Computed values

[HSE] LaRuZn, (10-10) film, about 12 Å thick (on the ordered crystal's own axes), with Y for the outermost La: work function Φ = 2.98 eV
[DFT-LDA] PtMo5Nb6 [Immm], (001) surface, film thickness 20.3 Å: work function Φ = 4.43 eV
[HSE] CuAuBa2 [R3m], (11-20) surface, film thickness 9.1 Å: work function Φ = 2.52 eV
[HSE] CuPd4 [I4/mmm], (110) surface, film thickness 5.8 Å: work function Φ = 4.94 eV
[GGA-PBEsol] NpAsTe [P4/nmm], (100) surface, film thickness 8.1 Å: work function Φ = 3.99 eV
[r²SCAN] CoYGe2 [Cmcm], (001) surface, film thickness 8.2 Å: work function Φ = 4.30 eV
[HSE] MoW2Ta3 [P2/m], (100) surface, film thickness 5.6 Å: work function Φ = 3.88 eV
[HSE] CoPtNi2 [I-4m2], (100) surface, 5.4 Å film (remark: doubtful: the run may have ended in a false, metastable or unconverged electronic or spin state): work function Φ = 4.38 eV